DFT results

Task: estimate the HSE06 result for Fe5Ag2Pt2Ni (Pmm2) (remark: doubtful: it includes the strain energy of another functional's geometry).
Answer: energy of mixing from Fe5Pt4Ni and Fe5Ag4Ni in the Pmmm structure -18.76 meV/atom

Q: What does rev-vdW-DF2 give for a neutral Y vacancy in YRuIrSi2 (I-4m2) (25-atom cell, from the pure elements) (remark: doubtful: it includes the strain energy of another functional's geometry)?
A: The formation energy is 5.1 eV.

Q: What does PBEsol give for a (110)-oriented TaVW4 surface (P4/mmm) (8.9 Å film)?
A: The density of states within about 0.2 eV of the Fermi level is 0.731 states/eV per atom.

Task: estimate the r2SCAN result for TiPd7 (C2/m).
Answer: lattice constant a 5.518 Å, lattice constant b 5.517 Å and lattice constant c 8.280 Å